Computed values

r2SCAN run on indium gallium oxide (amorphous, 2 In per 1 Ga), In atom (bonded to 6 O; 2.77 Å from the defect) at interstitial H (charge -1; as a hydroxyl; nearest metals In at 2.6 Å, In at 2.8 Å, In at 2.8 Å, In at 2.8 Å and Ga at 2.8 Å) (remark: not checked against measurements; a learned potential made the glass; metals trap two of the electrons, and in HSE06 such forms are almost never as stable as charge +1; includes a lasting rearrangement of the glass; without the cell's charged background, about 0.2 eV higher per unit of positive charge; with the core hole its sign may differ) finished: initial-state In 1s core-level binding energy shift relative to the In average in the defect-free film = -0.37 eV, In 1s binding energy shift without final-state effects, relative to the same atom in the absence of the defect = 0.17 eV
r2SCAN run on amorphous 4:1:1 indium-gallium-zinc oxide, In atom (bonded to 6 O; 2.97 Å from the defect) (the lower in shift of 2 such) at interstitial H (charge -1; as a hydroxyl; nearest metals Zn at 2.4 Å, In at 2.5 Å, Zn at 2.7 Å, In at 2.8 Å and In at 3.0 Å) (remark: not checked against measurements; a learned potential made the glass; it may ionize in a larger cell; metals trap two of the electrons, and in HSE06 such forms are almost never as stable as charge +1; without the cell's charged background, about 0.2 eV higher per unit of positive charge; with the core hole its sign may differ) finished: initial-state In 1s core-level binding energy shift relative to the In average in the defect-free film = -0.29 eV, In 1s binding energy shift without final-state effects, relative to the same atom in the absence of the defect = 0.23 eV
r2SCAN run on indium zinc oxide (amorphous, 2 In per 1 Zn), In atom (bonded to 6 O; 3.76 Å from the defect) at interstitial H (charge +1; as a hydroxyl; nearest metals Zn at 2.4 Å, Zn at 2.5 Å, In at 2.6 Å, Zn at 2.6 Å and Zn at 3.0 Å) (remark: not checked against measurements; a learned potential made the glass; without the cell's charged background, about 0.2 eV higher per unit of positive charge; with the core hole its sign may differ) finished: initial-state In 1s core-level binding energy shift relative to the In average in the defect-free film = 0.24 eV, In 1s binding energy shift without final-state effects, relative to the same atom in the absence of the defect = 0.15 eV
r2SCAN run on amorphous In-Ga-Zn oxide (In:Ga:Zn = 1:4:1), In atom (with a share of the trapped electrons; neighbours O at 2.16, 2.21 and 2.30 Å; nearest metal Ga at 2.99 Å; 3.71 Å from the defect) at interstitial H (charge -1; as a hydroxyl; nearest metals Ga at 2.4 Å, Ga at 2.7 Å, In at 2.8 Å, In at 3.0 Å and Ga at 3.1 Å) (remark: not checked against measurements; a learned potential made the glass; metals trap two of the electrons, and in HSE06 such forms are almost never as stable as charge +1; without the cell's charged background, about 0.2 eV higher per unit of positive charge; with the core hole its sign may differ) finished: initial-state In 1s core-level binding energy shift relative to the In average in the defect-free film = -0.21 eV, In 1s binding energy shift without final-state effects, relative to the same atom in the absence of the defect = -0.65 eV
r2SCAN run on amorphous In-Zn oxide (In:Zn = 5:1), In atom (bonded to 6 O; 3.68 Å from the defect) at interstitial H (charge -1; as H on metal; nearest metals Zn at 1.7 Å, In at 2.0 Å, Zn at 2.5 Å, Zn at 3.2 Å and In at 3.3 Å) (remark: not checked against measurements; a learned potential made the glass; usually not the lowest form at this charge; without the cell's charged background, about 0.2 eV higher per unit of positive charge; with the core hole its sign may differ) finished: initial-state In 1s core-level binding energy shift relative to the In average in the defect-free film = -0.06 eV, In 1s binding energy shift without final-state effects, relative to the same atom in the absence of the defect = -0.06 eV
r2SCAN run on indium gallium oxide (amorphous, 3 In per 1 Ga), In atom (bonded to 5 O; to 4 O without the defect; 3.90 Å from the defect) at an O vacancy holding one H (charge -1; as H on metal; the missing O was bonded to 2 In and 2 Ga; nearest metals Ga at 1.8 Å, In at 2.3 Å, In at 2.6 Å, Ga at 3.4 Å and Ga at 3.5 Å) (remark: not checked against measurements; a learned potential made the glass; the structure isn't a minimum in HSE06; it may ionize in a larger cell; metals trap two of the electrons, and in HSE06 such forms are almost never as stable as charge +1; includes a lasting rearrangement of the glass; without the cell's charged background, about 0.2 eV higher per unit of positive charge; with the core hole its sign may differ) finished: initial-state In 1s core-level binding energy shift relative to the In average in the defect-free film = 0.23 eV, In 1s binding energy shift without final-state effects, relative to the same atom in the absence of the defect = -0.02 eV
r2SCAN run on amorphous In-Ga-Zn oxide (In:Ga:Zn = 1:2:1), In atom (bonded to 5 O; 2.81 Å from the defect) at interstitial H (charge +1; as a hydroxyl; nearest metals Ga at 2.4 Å, Ga at 2.4 Å, Zn at 2.6 Å, Zn at 2.7 Å and In at 2.8 Å) (remark: not checked against measurements; a learned potential made the glass; without the cell's charged background, about 0.2 eV higher per unit of positive charge; with the core hole its sign may differ) finished: initial-state In 1s core-level binding energy shift relative to the In average in the defect-free film = -0.23 eV, In 1s binding energy shift without final-state effects, relative to the same atom in the absence of the defect = 0.18 eV
r2SCAN run on amorphous In-Zn oxide (In:Zn = 1:1), In atom (bonded to 4 O; 3.92 Å from the defect) at an O vacancy holding one H (charge +1; as H on metal; the missing O was bonded to 3 In; nearest metals In at 1.9 Å, In at 2.3 Å, In at 2.6 Å, Zn at 3.3 Å and Zn at 3.3 Å) (remark: not checked against measurements; a learned potential made the glass; includes a lasting rearrangement of the glass; without the cell's charged background, about 0.2 eV higher per unit of positive charge; with the core hole its sign may differ) finished: initial-state In 1s core-level binding energy shift relative to the In average in the defect-free film = 0.44 eV, In 1s binding energy shift without final-state effects, relative to the same atom in the absence of the defect = -0.04 eV
r2SCAN run on a-InGaZnO4 obtained at a quenching rate of 3 K ps⁻¹, In atom (bonded to 5 O; 2.84 Å from the defect) at an O vacancy holding two H (charge +2; as one H on metal and a hydroxyl; the missing O was bonded to 2 In and 2 Zn; nearest metals In at 2.1 Å, In at 2.1 Å, Zn at 2.2 Å, Zn at 2.5 Å and Ga at 3.4 Å) (remark: not checked against measurements; a learned potential made the glass; without the cell's charged background, about 0.2 eV higher per unit of positive charge; with the core hole its sign may differ) finished: initial-state In 1s core-level binding energy shift relative to the In average in the defect-free film = 0.44 eV, In 1s binding energy shift without final-state effects, relative to the same atom in the absence of the defect = 0.11 eV
r2SCAN run on indium gallium oxide (amorphous, 1 In per 2 Ga), In atom (with a share of the trapped electrons; neighbours O at 2.06, 2.12, 2.36 and 2.36 Å; nearest metal Ga at 2.60 Å; 3.05 Å from the defect) at interstitial H (charge -1; as a hydroxyl; nearest metals Ga at 2.5 Å, Ga at 2.6 Å, In at 2.8 Å, In at 3.0 Å and In at 3.1 Å) (remark: not checked against measurements; a learned potential made the glass; metals trap two of the electrons, and in HSE06 such forms are almost never as stable as charge +1; includes a lasting rearrangement of the glass; without the cell's charged background, about 0.2 eV higher per unit of positive charge; with the core hole its sign may differ) finished: initial-state In 1s core-level binding energy shift relative to the In average in the defect-free film = 0.15 eV, In 1s binding energy shift without final-state effects, relative to the same atom in the absence of the defect = 0.36 eV
r2SCAN run on In2O3 with an amorphous structure, In atom (bonded to 5 O; 2.52 Å from the defect) at an O vacancy with one H 2.6 Å away (charge -1; as H on metal; the missing O was bonded to 4 In; the metals nearest to the vacant site are In at 1.8 Å, In at 2.1 Å, In at 2.3 Å, In at 3.0 Å and In at 3.9 Å) (remark: not checked against measurements; a learned potential made the glass; it may ionize in a larger cell; metals trap two of the electrons, and in HSE06 such forms are almost never as stable as charge +1; without the cell's charged background, about 0.2 eV higher per unit of positive charge; with the core hole its sign may differ) finished: initial-state In 1s core-level binding energy shift relative to the In average in the defect-free film = 0.41 eV, In 1s binding energy shift without final-state effects, relative to the same atom in the absence of the defect = 0.13 eV
r2SCAN run on amorphous 3:1:2 indium-gallium-zinc oxide, In atom (bonded to 6 O; 2.93 Å from the defect) at interstitial H (charge +1; as a hydroxyl; nearest metals Ga at 2.3 Å, In at 2.7 Å, In at 2.7 Å, In at 2.9 Å and In at 2.9 Å) (remark: not checked against measurements; a learned potential made the glass; includes a lasting rearrangement of the glass; without the cell's charged background, about 0.2 eV higher per unit of positive charge; with the core hole its sign may differ) finished: initial-state In 1s core-level binding energy shift relative to the In average in the defect-free film = 0.04 eV, In 1s binding energy shift without final-state effects, relative to the same atom in the absence of the defect = 0.33 eV
r2SCAN run on amorphous 2:3:1 indium-gallium-zinc oxide, In atom (bonded to 5 O; 2.50 Å from the defect) at interstitial H (charge -1; as a hydroxyl; nearest metals Zn at 2.4 Å, In at 2.5 Å, In at 2.5 Å, Ga at 2.7 Å and Ga at 2.7 Å) (remark: not checked against measurements; a learned potential made the glass; metals trap two of the electrons, and in HSE06 such forms are almost never as stable as charge +1; without the cell's charged background, about 0.2 eV higher per unit of positive charge; with the core hole its sign may differ) finished: initial-state In 1s core-level binding energy shift relative to the In average in the defect-free film = 0.20 eV, In 1s binding energy shift without final-state effects, relative to the same atom in the absence of the defect = 0.08 eV
r2SCAN run on amorphous In-Ga-Zn oxide (In:Ga:Zn = 2:1:3), In atom (neighbours O at 2.10, 2.16, 2.19 and 2.20 Å; H at 1.80 Å; nearest metal Zn at 3.10 Å; 1.8 Å from the defect) at an O vacancy with one H 3.7 Å away (charge +1; as H on metal; the missing O was bonded to 3 In and 2 Zn; the metals nearest to the vacant site are Zn at 2.2 Å, In at 2.2 Å, In at 2.3 Å, In at 2.5 Å and Zn at 2.5 Å) (remark: not checked against measurements; a learned potential made the glass; without the cell's charged background, about 0.2 eV higher per unit of positive charge; with the core hole its sign may differ) finished: initial-state In 1s core-level binding energy shift relative to the In average in the defect-free film = 0.16 eV, In 1s binding energy shift without final-state effects, relative to the same atom in the absence of the defect = 0.07 eV
r2SCAN run on amorphous In-Ga-Zn oxide (In:Ga:Zn = 10:1:1), In atom (bonded to 5 O; 2.86 Å from the defect) at interstitial H (charge -1; as a hydroxyl; nearest metals Ga at 2.5 Å, In at 2.7 Å, In at 2.9 Å, In at 2.9 Å and In at 2.9 Å) (remark: not checked against measurements; a learned potential made the glass; metals trap two of the electrons, and in HSE06 such forms are almost never as stable as charge +1; without the cell's charged background, about 0.2 eV higher per unit of positive charge; with the core hole its sign may differ) finished: initial-state In 1s core-level binding energy shift relative to the In average in the defect-free film = -0.02 eV, In 1s binding energy shift without final-state effects, relative to the same atom in the absence of the defect = 0.15 eV
r2SCAN run on indium zinc oxide (amorphous, 1 In per 5 Zn), In atom (bonded to 5 O; 2.05 Å from the defect) at an O vacancy (charge +2; the missing O was bonded to 1 In and 2 Zn; nearest metals In at 2.1 Å, Zn at 2.3 Å, Zn at 2.4 Å, Zn at 3.1 Å and Zn at 3.1 Å) (remark: not checked against measurements; a learned potential made the glass; without the cell's charged background, about 0.2 eV higher per unit of positive charge; with the core hole its sign may differ) finished: initial-state In 1s core-level binding energy shift relative to the In average in the defect-free film = 0.25 eV, In 1s binding energy shift without final-state effects, relative to the same atom in the absence of the defect = 0.30 eV
r2SCAN run on amorphous 3:2:1 indium-gallium-zinc oxide, In atom (bonded to 5 O; 3.92 Å from the defect) at interstitial H (charge -1; as a hydroxyl; nearest metals In at 2.6 Å, Zn at 2.6 Å, In at 2.7 Å, Ga at 2.8 Å and Ga at 3.0 Å) (remark: not checked against measurements; a learned potential made the glass; it may ionize in a larger cell; metals trap two of the electrons, and in HSE06 such forms are almost never as stable as charge +1; without the cell's charged background, about 0.2 eV higher per unit of positive charge; with the core hole its sign may differ) finished: initial-state In 1s core-level binding energy shift relative to the In average in the defect-free film = 0.76 eV, In 1s binding energy shift without final-state effects, relative to the same atom in the absence of the defect = -0.07 eV
r2SCAN run on indium zinc oxide (amorphous, 1 In per 2 Zn), In atom (bonded to 4 O; 3.68 Å from the defect) at an O vacancy holding two H (charge +2; as one H on metal and a hydroxyl; the missing O was bonded to 1 In and 3 Zn; nearest metals Zn at 1.7 Å, In at 1.9 Å, Zn at 2.2 Å, Zn at 2.7 Å and In at 3.3 Å) (remark: not checked against measurements; a learned potential made the glass; without the cell's charged background, about 0.2 eV higher per unit of positive charge; with the core hole its sign may differ) finished: initial-state In 1s core-level binding energy shift relative to the In average in the defect-free film = 0.23 eV, In 1s binding energy shift without final-state effects, relative to the same atom in the absence of the defect = 0.08 eV